Calculated properties

Within rev-vdW-DF2 on r2SCAN+rVV10 geometries, the reaction Si-O + HF → Si-F + H-O of one molecule with one Si-O bond in amorphous phase of Hf2Si2O5N2 (at one representative 1.68 Å bond, attacked Si coordinated to 2 O and 2 N, leaving O coordinated to 1 Si and 2 Hf at 92° and 127° to that bond) (remark: not checked against measurements; a learned potential made the glass; the search is unsure in glasses with a metal) is found to have an energy of the pre-reaction complex relative to the gas-phase molecule and the bare glass of -0.21 eV.
The reaction N-H* + Ru(tmm)(CO)3 → N-Ru(CO)3(tmm·H)* (with one of the surface's NH2 pulled off it and onto the Ru in the product's settled form, so that the unit has no bond to the surface; Ru(tmm)(CO)3 = tricarbonyl(trimethylenemethane)ruthenium) on AlN(0001) fully covered by NH2 and NH3 in a 3:1 ratio, one per top Al site (1.00 nm² surface unit cell) was studied in r2SCAN+rVV10 (remark: this method missed its lab check on barriers; a lower path may exist; other bonds change too; the polar slab has an unscreened field), where its activation energy from the adsorbed state equals 2.57 eV and its saddle-point energy relative to the isolated reactants equals 2.04 eV.
Within DFT-r2SCAN, an In atom (bonded to 5 O and 1 H; to 5 O without the defect; 1.88 Å from the defect) at interstitial H (charge -1; as H on metal; nearest metals Zn at 1.7 Å, In at 1.9 Å, Zn at 2.5 Å, Zn at 3.2 Å and In at 3.3 Å) in amorphous In-Zn oxide (In:Zn = 1:1) (remark: such values missed their lab check, which had only other elements; a learned potential made the glass; usually not the lowest form at this charge) is found to have a QCC C_Q for In-115 of -223 MHz and a quadrupolar asymmetry parameter η_Q of 0.51.
hexagonal CSi (P6_3mc) (4H polytype, [10-10] uniaxial tension, all other stress components zero) was studied in DFT-PBEsol (remark: the same calculation in r2SCAN missed its lab check), where its theoretical tensile strength, taken at the first true-stress peak equals 52.9 GPa.
Within r2SCAN ΔSCF on r2SCAN+rVV10 geometries, a Mo atom (in ClMo; bonded to Cl, and to 4 W of the surface) of the adsorbed product of the step MoCl3* → MoCl2* + Cl* (earlier: MoCl5 dissociates at its bond to Cl, then the fragment gives Cl to the face) on clean W(110) (adsorbate coverage of 0.88 per nm²) (remark: its lab check passed, but had no case like this; one Cl had left the Mo atom beforehand, which the equation doesn't show; its calibration, in a metal, may not carry over; the product may have lower forms; less sure for a transition metal in a compound) is found to have a Mo 3d5/2 BE (vs. E_F, one-point calibration to experiment) of 227.21 eV.
the gas-phase reaction IF5 → IF4 + F was studied in a collision-limit estimate on PBE0-D3(BJ) (remark: not checked against measurements), where its log10(k∞,max/s⁻¹) at 200 °C equals -22.1, its log10(k∞,max/s⁻¹) at 300 °C equals -15.1 and its log10(k∞,max/s⁻¹) at 400 °C equals -10.2.
the gas-phase dissociative ionization e⁻ + Mo(EtCp)(CO)2(NO) → Mo(EtCp)(CO)2⁺ (rearranged) + NO + 2 e⁻ was studied in B2GP-PLYP-D3(BJ)//ωB97X-D3(BJ) (remark: not checked against measurements; a ground state's spin is unsure), where its 0 K thermochemical threshold energy equals 10.67 eV.
Within optB88-vdW//rev-vdW-DF2, an adlayer of CH3C on Al-terminated Al3Ta(110) (1.4 nm² cell) (remark: not checked against measurements; the surface itself rearranges; at best metastable in rev-vdW-DF2; lies above a mixture of thinner and denser layers in rev-vdW-DF2) is found to have an average formation energy per adsorbed species at 9.3 per square nanometre, relative to CH4 and H2 in the gas phase of 2.59 eV.
H on O's site in a stack of amorphous HfO2 between Ti3AlC(001) electrodes (1.8 Å from the electrode's outer plane at interface 1, at a site bonded to 1 Al + 2 Hf, 7.2×10¹³ per cm²) was studied in DFT-PBEsol (remark: one site in one model; the oxide holds a little charge at the Fermi level; only its sign was checked against measurements), where its ΔΦ_e, positive for increasing effective work function equals -0.03 eV.
Within PBEsol ΔSCF on r2SCAN+rVV10 geometries, a surface Ru atom (bonded to 6 Al and 4 Ru, and to S of the adsorbate; 0.1 Å above the adsorbate-free surface's top heavy atom; one of 2 alike) beside intact adsorbed EtSH on bare, unpassivated (110) RuAl (adsorbate coverage of 1.00 per nm²) (remark: its lab check passed, but had no case like this; its calibration, in a metal, may not carry over; at best metastable, as a reacted form is lower) is found to have a Ru 3d5/2 BE (vs. E_F, one-point calibration to experiment) of 278.88 eV.
Within optB88-vdW//PBE0-D3(BJ), the gas-phase reaction CoCp2 → CoCp + Cp (remark: not checked against measurements; a ground state's spin is unsure) is found to have a reaction enthalpy Δ_rH at T = 298 K of 391.9 kJ/mol.
Within ωB97X-D3(BJ), gaseous MoSF3⁺ (singlet, cation of: trifluorosulfidomolybdenum) is found to have a ZPE of 0.261 eV, a lowest harmonic wavenumber ν̃_min of 187 cm-1 and a highest harmonic vibrational frequency of 816 cm-1.
Within DFT-r2SCAN, a vacant hafnium site adjacent to hydrogen in an interstitial position in zircon-type HfO4Si (charge -3, C1 symmetry, local vibrational mode: the only one, mainly a stretch of O-H) is found to have a 1D anharmonic fundamental frequency along this mode of 3384 cm-1, an anharmonic first-overtone frequency of 6569 cm-1, an anharmonic fundamental frequency with H replaced by D of 2506 cm-1, a hydrogen-to-deuterium ratio of anharmonic vibrational wavenumbers of 1.350 and a (ν_anh − ν_harm)/ν_harm of -5.3 %.
Within RPBE-D3//r2SCAN+rVV10, AlMe2(OiPr) adsorbed on fluorinated wurtzite ZnO(10-10), with 11.9 F per nm² (molecular adsorption, coverage 0.75 nm⁻²) (remark: not checked against measurements; counts from the monomer, though the vapour can be largely dimers; the surface is metastable, as it has a lower form; at best metastable, as a reacted form is lower in r2SCAN+rVV10; a bond of the surface opens) is found to have a ΔE_ads (negative means binding) of -2.18 eV.
Within transition-state theory on rev-vdW-DF2//r2SCAN+rVV10, the reaction [CHO2]* + MoO2Cl2 → Cl* + [CHO2]MoO2Cl at a full inhibitor layer of HCOOH (bound by HCOOH + NH2* → CHO2* + NH3; 4.3 per nm²), less one molecule per cell, on amorphous Si3N4 surface with 4.3 NH2 nm⁻² and 4.3 NH nm⁻² (at a gas pressure of 10 Pa, in a 1.16 nm² simulation cell) (remark: not checked against measurements; an unconfirmed saddle; its edge-sharing tetrahedra may be unusually reactive; one patch of a glass that a learned potential made; the separated products may be too high; the slab has a lower form; with estimated vibrations) is found to have a log10 of the site-normalised net rate (s⁻¹) at 250 °C, parallel reactions not considered of -6.7, a log10 of the site-normalised net rate (s⁻¹) at 400 °C, parallel reactions not considered of -5.2 and a log10 of the site-normalised net rate (s⁻¹) at 550 °C, parallel reactions not considered of -4.2.
Within optB88-vdW//rev-vdW-DF2, the reaction Al(CH3)Br2* → Al(CH3)Br* + Br* on Mo(321) (remark: the same calculation in rev-vdW-DF2 missed its lab check; no saddle, as the path falls straight to the products; a reactant or product has no intact minimum; further bonds break past the saddle) is found to have a peak energy of the proposed reaction pathway with respect to the gaseous reactant of -3.24 eV.
Within harmonic transition-state theory on RPBE//rev-vdW-DF2, the reaction SiF3CH3* → SiF2CH3* + F* on Si-terminated CoSi2(111) is found to have a log10 k_b (s⁻¹ per site, unit coverages) at 300 °C of 1.8 and a log10 of the reaction probability per incident gas molecule at 300 °C of -17.0.
Within DFT (LDA), polar orthorhombic (Pca21) Hf0.5Zr0.5O2 with La on 12.5% of the cation sites, Ce on 6.25% of the cation sites and compensating vacancies on 3.12% of the O sites (stress-free, one quasi-random Hf13Zr13La4Ce2O62 cell, single domain, axis 1 the long one and 3 along the polarization as counted from fluorite) (remark: not checked against measurements; the polar phase is strongly distorted) is found to have a stiffness tensor element c44 of 76 GPa, a stiffness tensor element c55 of 69 GPa and a stiffness tensor element c66 of 87 GPa.
Within RPBE on r2SCAN+rVV10 geometries, a lone Nb atom on a free-standing graphene membrane with a 21.8° tilt grain boundary consisting of pentagons and heptagons (remark: the same calculation in r2SCAN+rVV10 missed its lab check) is found to have a −ΔE_ads at the most stable site, relative to the free atom of 1.72 eV, a penetration transition-state energy vs. free atom of 1.98 eV, a lowest-energy-site energy with respect to an adatom on the pristine monolayer of -0.99 eV and a saddle-point energy for permeation through the sheet, relative to an adatom on the pristine sheet of 2.71 eV.
Within r2SCAN+rVV10, the monoclinic (P21/c) phase of HfO2 doped with Ce at 12.5% of cation sites in a planar arrangement filling adjacent cation layers in sequence, perpendicular to the polar phase's c axis (variable-cell relaxation to zero stress, Hf28Ce4O64 supercell) (remark: not checked against measurements) is found to have a VRH bulk modulus of 164 GPa and a VRH shear modulus of 91 GPa.
Within B2GP-PLYP-D3(BJ)//ωB97X-D3(BJ), gaseous BBr3(CO) (name: tribromo(carbonyl)boron) (remark: not checked against measurements) is found to have a VIE of 10.01 eV, an adiabatic ionization energy of 9.76 eV, an EA_v of 0.61 eV, an adiabatic electron affinity (AEA) of 1.84 eV and a vertical detachment energy of the anion of 3.02 eV.
Within LAK + Boltzmann transport with a constant relaxation time, hexagonal HfRuSi (P-62m) (relaxed using the r2SCAN functional) (remark: the same calculation in r2SCAN missed its lab check on Hall coefficients for a constant mean free path; so anisotropic that a polycrystal's value can lie far from the mean) is found to have an ordinary Hall effect (OHE) coefficient in a weak a-axis magnetic field at 295 K (negative for electrons) of -0.395 ×10⁻¹⁰ m³/C, an ordinary weak-field Hall coefficient at 295 K with the field along the c axis (negative for electron-like carriers) of -9.25 ×10⁻¹⁰ m³/C and an orientationally averaged weak-field ordinary Hall coefficient at 295 K of -3.35 ×10⁻¹⁰ m³/C.
Within HSE06-D3(BJ)//r2SCAN+rVV10, the reaction O-H* + MoO2Cl2 → O-MoO2Cl* + HCl at a full inhibitor layer of CF3COOH (bound by CF3COOH + OH* → C2O2F3* + H2O; 3.4 per nm²), less one molecule per cell, on amorphous SiO2 with 4.1 OH per nm² (1.45 nm² cell) (remark: not checked against measurements; one patch of a glass that a learned potential made; the slab has a lower form) is found to have a saddle-point energy relative to the isolated reactants of 0.32 eV, an activation energy from the adsorbed state of 1.09 eV, an energy change of reaction from isolated reactants to adsorbed products of -0.26 eV and a ΔE_r for non-interacting reactants going to non-interacting products of 0.09 eV.
tetragonal (P4mm) PbZr0.5Ti0.5O3(001) sandwiched between SrO-terminated SrRuO3(001) electrodes under short-circuit conditions (17 cation planes thick, ending in (Zr,Ti)O2, ordered alloy, cubic perovskite SrRuO3 strained to fit the film, abrupt single-domain model) was studied in HSE06 band edges on the r2SCAN+rVV10 line-up (remark: this method missed its lab check; sensitive to spin; a band edge is near the Fermi level in r2SCAN+rVV10, so carriers may spill into the film), where its n-type SBH (polarization away from the interface) equals 2.50 eV, its conduction-band offset from the electrode Fermi level (P toward the interface) equals 0.44 eV, its p-type Schottky barrier with polarisation pointing away from the interface equals 1.07 eV and its depth of the valence-band maximum below the electrode Fermi level (P toward the interface) equals 3.13 eV.
Si-Si dimer bond cleavage by aqueous OH⁻ at SiH-Si in the H-terminated nine-atom Si(100) cage cluster model of silicon (3 additional explicit water molecules, 1 M etchant, associative mechanism) was studied in PBE0-D3(BJ)/SMD//B3LYP-D4 (remark: this method missed its lab check), where its Gibbs free energy barrier at 25 °C (largest rise from the reactants or any preceding minimum) equals 52.9 kJ/mol and its log10 of the per-bond transition state theory rate in s⁻¹ at 25 °C in 1 M etchant equals 3.5.
C3H8NO2S⁺(aq) (singlet, protonated at amine N, carboxyl O and thiol S; ligand, in any protonation state: L-cysteinate) was studied in ωB97M-V/SMD//B3LYP-D4 with 12 explicit outer waters, where its ⟨Σq_IAO⟩ of the outer waters equals 0.22 e.
Within HISS, H_i in amorphous InGaZnO4 generated with a cooling rate of 3 K/ps (per-site values, averaged) (remark: a learned potential made the glass; not checked against measurements; only 11 of 32 sites gave a value; in r2SCAN it would probably ionise first at some sites; a larger cell would probably lower r2SCAN's barrier at most sites) is found to have a minimum barrier for a single hop converting M–H to hydroxyl, q = -1 of 1.34 eV.
Within RPBE//rev-vdW-DF2, the transfer of one hydrogen atom from AlH(CH3)2* to the surface, leaving Al(CH3)2*, on Al/Ni-terminated NiAl(110) at an initial coverage of 12.8 Al* per nm² (0.94 nm² surface supercell) (remark: this method puts whole depositions too far uphill; an adsorbed state may be short-lived) is found to have a reaction energy at infinite separation of the adsorbed species of 0.30 eV.
Within r2SCAN+rVV10, Sc_Al–V_N complex at the 180° (10-10) domain wall in wurtzite AlN (zigzag IDB*, defect charge +1 e, positions (0.333, 0.667, 0) and (-0.333, 0.333, 0) in fractions of the non-polar parent unit cell, 1 defect/185 Å² of domain wall, wall constrained to stay flat while moving) (remark: not checked against measurements; the path didn't fully converge; uncorrected for its images' field, which can attract the wall) is found to have a maximum cumulative energy rise as the domain wall passes the defect, easier direction of 6.378 eV and a maximum cumulative energy rise as the domain wall passes the defect, harder direction of 6.384 eV.
Within scalar-relativistic r2SCAN, a free pair of neutral beryllium and potassium atoms (lowest state found, φ defined by V(r) = (Z_1Z_2e²/4πε_0r)φ(r)) (remark: not checked against measurements) is found to have a screening function Φ(R = 0.07 Å) of 0.627, a screening function Φ(R = 0.1 Å) of 0.532, a screening function Φ(R = 0.125 Å) of 0.470, a screening function Φ(R = 0.15 Å) of 0.419, a screening function Φ(R = 0.2 Å) of 0.342 and a screening function Φ(R = 0.25 Å) of 0.280.
Within ωB97M-V//r2SCAN+rVV10, the etch reaction AlF3(s) + 2 Hdmae(g) → AlF(dmae)2(g) + 2 HF(g) (dmae = 2-dimethylaminoethoxide) of AlF3 (bulk) (R-3c) (remark: only r2SCAN+rVV10 has a lab check's verdict) is found to have an overall ΔE per removed atom of 2.16 eV.
Within DFT-r2SCAN, an O atom (bonded to 2 In and 1 Ga; 3.96 Å from the defect) at interstitial H (charge -1; as a hydroxyl; nearest metals Ga at 2.5 Å, Ga at 2.5 Å, In at 2.5 Å, In at 2.6 Å and In at 2.7 Å) in amorphous In-Ga mixed oxide with a molar In-to-Ga ratio of 3:1 (remark: such values missed their lab check; a learned potential made the glass; metals trap two of the electrons, and in HSE06 such forms are almost never as stable as charge +1) is found to have a C_Q(¹⁷O) of 6.10 MHz and a quadrupolar asymmetry parameter η_Q of 0.08.